compound  space group  theory  average volume per atom [Å³ per atom]
Co$_2$SbTe$_2$  P6$_3$/mmc  r2SCAN+rVV10  20
Ba$_2$GdMoO$_6$  C2/m  r2SCAN+U  15
cupric selenate (CuSeO$_4$)  Pnma  r2SCAN meta-GGA  12
BaSr$_3$O$_4$  Pm-3m  PBE0  18